formula & theory & remark & log10 of the backward rate constant in s⁻¹ (300 °C, per site at unit coverages) \\
\hline
surface reaction MoO$_{2}$I$_{2}$(ads) + AlH$_{2}$(ads) → AlH$_{2}$I(ads) + MoO$_{2}$I(ads) on Mo(110) & harmonic transition-state theory on optB88-vdW//rev-vdW-DF2 & the same calculation in rev-vdW-DF2 missed its lab check on barriers; a bond is so stretched that an adsorbate may be little more than its pieces; no saddle, and the path may rise further & 0.7 \\